Relaxed structures from a DFT study of these cases:
- solid PbZn(hfac)4; molecular crystal, an ordered model of a disordered crystal
- gaseous PbZn(hfac)4; an ordered model of a disordered crystal

They can include metastable forms, forms that only their symmetry keeps from distorting, and reference structures, such as a clean host or a free molecule. Many lattices were held, and may come from another functional.

A free molecule (20 C, 24 F, 4 H, 8 O, 1 Pb and 1 Zn atoms), relaxed in rev-vdW-DF2:
58
pbc="F F F"
H 1.444 3.617 3.36
H -1.97 3.06 -1.11
H -1.103 -2.299 3.59
H 0.561 -2.832 -5.04
F 5.082 3.117 2.826
F 3.562 4.582 3.429
F 4.269 4.529 1.35
F -0.714 3.101 4.093
F -1.218 1.007 3.669
F -1.74 2.578 2.222
F 0.866 4.98 -0.101
F 1.05 4.851 -2.289
F -0.925 5.114 -1.368
F -3.712 1.527 -1.354
F -3.045 -0.54 -1.678
F -3.159 0.274 0.364
F 2.477 -1.037 2.542
F 1.016 -1.132 4.179
F 1.947 -2.974 3.428
F -4.393 -2.231 1.789
F -3.391 -2.793 3.659
F -3.636 -4.278 2.058
F 2.87 -0.408 -3.408
F 3.636 -2.451 -3.139
F 2.727 -1.864 -5.051
F -2.328 -4.941 -4.112
F -3.061 -2.936 -4.638
F -1.421 -3.843 -5.784
O 3.262 1.89 1.162
O 0.5 0.968 1.558
O 1.293 2.382 -1.087
O -0.51 0.073 -0.965
O 0.684 -1.881 0.801
O -2.057 -2.578 0.403
O 1.17 -1.938 -1.882
O -1.432 -2.974 -2.364
C 1.604 2.827 2.632
C -1.117 2.388 -1.077
C -0.95 -2.275 2.514
C 0.315 -2.695 -3.991
C 2.868 2.726 2.023
C 0.55 1.953 2.368
C 0.169 2.956 -1.13
C -1.372 1.022 -1.005
C 0.314 -1.963 2.023
C -2.033 -2.567 1.669
C 1.27 -2.148 -3.135
C -0.957 -3.08 -3.534
Pb 1.99 0.314 -0.136
C 3.954 3.754 2.422
C -0.786 2.168 3.11
C 0.279 4.497 -1.232
C -2.845 0.577 -0.927
C 1.442 -1.765 3.06
C -3.382 -2.965 2.309
C 2.637 -1.726 -3.707
C -1.949 -3.709 -4.537
Zn -0.603 -2.007 -0.83

A free molecule (20 C, 24 F, 4 H, 8 O, 1 Pb and 1 Zn atoms), relaxed in rev-vdW-DF2:
58
pbc="F F F"
H 4.009 -1.025 -2.985
H 2.89 1.702 1.575
H -1.943 1.671 -3.657
H -3.147 -1.177 4.618
F 1.394 1.752 -3.198
F 3.459 1.172 -3.661
F 2.953 1.927 -1.659
F 5.101 -3.073 -3.006
F 3.518 -4.584 -3.204
F 4.491 -4.256 -1.26
F 4.329 -1.41 2.885
F 4.849 -1.232 0.754
F 4.851 0.548 2.039
F -0.68 2.895 1.803
F 1.421 3.504 1.614
F 0.251 3.034 -0.187
F -2.257 4.646 -1.354
F -2.439 3.95 -3.428
F -4.186 3.895 -2.096
F -0.811 -2.06 -3.01
F -0.596 -0.344 -4.365
F -2.555 -1.302 -4.107
F -3.996 0.74 5.652
F -2.929 2.449 4.776
F -4.984 1.991 4.141
F -3.004 -3.952 2.298
F -0.902 -3.424 2.676
F -2.36 -3.386 4.32
O 1.09 -0.315 -1.527
O 1.976 -3.109 -1.36
O 2.114 -1.518 1.198
O -0.097 0.365 0.966
O -2.664 2.117 -0.427
O -1.837 -0.52 -1.141
O -3.09 1.198 2.271
O -2.239 -1.382 1.411
C 3.115 -1.275 -2.421
C 2.201 0.881 1.396
C -2.054 1.353 -2.623
C -2.972 -0.789 3.619
C 2.186 -0.263 -2.175
C 2.939 -2.607 -2.005
C 2.711 -0.431 1.431
C 0.865 1.191 1.168
C -2.485 2.289 -1.669
C -1.775 0.03 -2.293
C -3.246 0.564 3.356
C -2.488 -1.648 2.634
Pb 0.21 -2.011 -0.153
C 2.503 1.156 -2.697
C 4.034 -3.636 -2.376
C 4.206 -0.621 1.787
C 0.472 2.68 1.113
C -2.837 3.716 -2.148
C -1.42 -0.921 -3.458
C -3.798 1.442 4.502
C -2.199 -3.116 3.003
Zn -2.148 0.527 0.642
